Computed values

1. amorphous In-Ga mixed oxide with a molar In-to-Ga ratio of 3:1, O atom (bonded to 4 In at 2.13 to 2.27 Å), undefected host, quenched structure no. 4: r2SCAN with semicore states (remark: such values missed their lab check; a learned potential made the glass) quadrupole coupling C_Q of ¹⁷O -0.84 MHz